PuAc₂H₈ [Immm, no. 71] by r2SCAN => d_NN(Pu–H) 2.32 angstrom, d_NN(Ac–H) 2.48 angstrom, NN H–H separation 2.50 angstrom
CoNpGe₂ [Cmcm, no. 63] by r2SCAN => d_NN(Co–Ge) 2.27 angstrom, d_NN(Np–Ge) 3.11 angstrom
U₂PdRbS₄ [Cmcm, no. 63] by r2SCAN => d_NN(Pd–S) 2.43 angstrom, d_NN(U–S) 2.72 angstrom, d_NN(Rb–S) 3.18 angstrom
Zr2Pd2Cu2InGa [P-4m2] by r2SCAN => d_NN(Pd–Ga) 2.72 angstrom, d_NN(Zr–Pd) 2.72 angstrom, d_NN(Zr–Cu) 2.73 angstrom, d_NN(Cu–In) 2.82 angstrom
C₁₇H₁₂O₃S [P2₁, no. 4] by r2SCAN+rVV10 => d_NN(H–O) 0.99 angstrom, d_NN(C–H) 1.08 angstrom, d_NN(C–O) 1.22 angstrom, NN C–C separation 1.36 angstrom, d_NN(C–S) 1.76 angstrom
Sn₂CaBa₂Sb₄ [C2/m, no. 12] by r2SCAN+rVV10 => d_NN(Sn–Sb) 2.93 angstrom, d_NN(Ca–Sb) 3.24 angstrom, d_NN(Ba–Sb) 3.52 angstrom
C₂₈H₃₈Cl₂Cu₂N₂P₂PtS₂ [P1̄, no. 2] by r2SCAN+rVV10 => d_NN(Pt–C) 1.98 angstrom, d_NN(Cu–Cl) 2.27 angstrom
YMg2Pd4Al [R-3m] by r2SCAN => d_NN(Pd–Al) 2.52 angstrom, d_NN(Mg–Pd) 2.64 angstrom, d_NN(Y–Pd) 2.91 angstrom
EuV(PO4)2 [C2/m] by r2SCAN+U => d_NN(P–O) 1.52 angstrom, d_NN(V–O) 1.87 angstrom, d_NN(Eu–O) 2.47 angstrom
Al₂V₃Ti₂ [C2/m, no. 12] by r2SCAN => NN V–V separation 2.54 angstrom, d_NN(Ti–V) 2.66 angstrom, d_NN(V–Al) 2.73 angstrom
O₂Bi₂F₆ [Cmce, no. 64] by r2SCAN+rVV10 => NN O–O separation 1.20 angstrom, d_NN(Bi–F) 2.12 angstrom
RuCe₄At₅ [C2/m, no. 12] by r2SCAN+rVV10 => d_NN(Ce–Ru) 2.65 angstrom, d_NN(Ce–At) 3.34 angstrom
PdRhCa₂P₂ [Pmc2₁, no. 26] by r2SCAN => d_NN(Rh–P) 2.21 angstrom, d_NN(Pd–P) 2.27 angstrom, d_NN(Ca–P) 2.98 angstrom
YbSn(PO4)2 [C2/c] by r2SCAN => d_NN(P–O) 1.51 angstrom, d_NN(Sn–O) 2.01 angstrom, d_NN(Yb–O) 2.43 angstrom
Hg2VF8 [C2/m] by r2SCAN+U => d_NN(V–F) 1.78 angstrom, d_NN(Hg–F) 2.26 angstrom
Y3Pt2AuZn3 [P-62m] by r2SCAN => d_NN(Au–Zn) 2.69 angstrom, d_NN(Pt–Zn) 2.76 angstrom, d_NN(Y–Pt) 2.93 angstrom
YMgAg [P-62m] by r2SCAN => d_NN(Mg–Ag) 2.79 angstrom, d_NN(Y–Ag) 3.10 angstrom
Al₂Y₃Ge₄ [C2/m, no. 12] by r2SCAN => d_NN(Al–Ge) 2.56 angstrom, d_NN(Y–Ge) 2.92 angstrom
SnAuNaTe₂ [P2/c, no. 13] by r2SCAN+rVV10 => d_NN(Au–Te) 2.65 angstrom, d_NN(Au–Sn) 2.76 angstrom, d_NN(Na–Te) 3.24 angstrom
Au₂YBaGe₂ [P3̄m1, no. 164] by r2SCAN => d_NN(Au–Ge) 2.61 angstrom, d_NN(Y–Au) 3.06 angstrom, d_NN(Ba–Ge) 3.51 angstrom
RaCrF6 [C2/m] by r2SCAN+U => d_NN(Cr–F) 1.81 angstrom, d_NN(Ra–F) 2.82 angstrom
Cu₂PSe₄ [I4̄2m, no. 121] by r2SCAN => d_NN(P–Se) 2.24 angstrom, d_NN(Cu–Se) 2.38 angstrom
CrNaP₂O₇ [P2₁/c, no. 14] by r2SCAN+U => d_NN(P–O) 1.50 angstrom, d_NN(Cr–O) 1.93 angstrom, d_NN(Na–O) 2.36 angstrom
LaIrPt [Imma] by r2SCAN => NN Pt–Pt separation 2.72 angstrom, d_NN(Ir–Pt) 2.74 angstrom, d_NN(La–Ir) 3.21 angstrom
Sn₂FeO₂Cl₂ [C2/m, no. 12] by r2SCAN+U+rVV10 => d_NN(Fe–O) 2.02 angstrom, d_NN(Sn–O) 2.20 angstrom, d_NN(Fe–Cl) 2.54 angstrom
Sn₃Ga₃Sc₂ [Pmmm, no. 47] by r2SCAN => d_NN(Ga–Sn) 3.00 angstrom, NN Ga–Ga separation 3.02 angstrom, d_NN(Sc–Ga) 3.02 angstrom, NN Sn–Sn separation 3.02 angstrom
Eu₂TeI₂ [R3̄m, no. 166] by r2SCAN+rVV10 => d_NN(Eu–I) 3.23 angstrom, d_NN(Eu–Te) 3.27 angstrom
C12H14N2O5 [P-1] by r2SCAN+rVV10 => d_NN(H–O) 0.98 angstrom, d_NN(C–H) 1.08 angstrom, d_NN(C–O) 1.23 angstrom, d_NN(C–N) 1.34 angstrom, NN C–C separation 1.39 angstrom
LaPdAuGe2 [I-4m2] by r2SCAN => NN Ge–Ge separation 2.49 angstrom, d_NN(Au–Ge) 2.58 angstrom, d_NN(Pd–Ge) 2.58 angstrom, d_NN(La–Ge) 3.36 angstrom
Ni₁₂Dy₂P₇ [P6̄, no. 174] by r2SCAN => d_NN(Ni–P) 2.13 angstrom, d_NN(Dy–P) 2.85 angstrom
AgK₃Rb₂Br₆ [C2/m, no. 12] by r2SCAN+rVV10 => d_NN(Ag–Br) 2.85 angstrom, d_NN(K–Br) 3.18 angstrom, d_NN(Rb–Br) 3.33 angstrom
Fe₃Mg₂Ge₄ [Fmmm, no. 69] by r2SCAN => d_NN(Fe–Ge) 2.44 angstrom, NN Mg–Mg separation 2.92 angstrom